HSE06 hybrid DFT predicts that a pair made of a Cl atom occupying an O lattice site and a La atom occupying a Zr lattice site in monoclinic zirconium(IV) oxide in #14 (charge -1, spin 1/2, on the O site with 3 Zr at a mean 2.09 Å, about C1 symmetry, nucleus: Zr with 6 O at 2.05 to 2.30 Å and 1 Cl at 2.49 Å, with the most spin) (remark: hardly checked against measurements for such a metal; the orbital term is left out, and may be large; the isotropic part lacks core polarization) has an axial hyperfine parameter b of ⁹¹Zr (defined by A∥ = a + 2b) of 10.2 MHz.
HSE06 hybrid DFT gives a pair made of a Sr atom occupying a Hf lattice site and a W atom occupying a Hf lattice site in HfZrO4 (hafnium zirconate) in #7 (polar orthorhombic phase, Hf and Zr in alternate (001) planes, charge +1, spin 1/2, about C1 symmetry, nucleus: Zr with 7 O at 2.03 to 2.29 Å, 4.02 Å from the atom with the most spin) (remark: this charge is never the stable one; the isotropic part lacks core polarization) an axial hyperfine parameter b of ⁹¹Zr (defined by A∥ = a + 2b) of -5.05 MHz.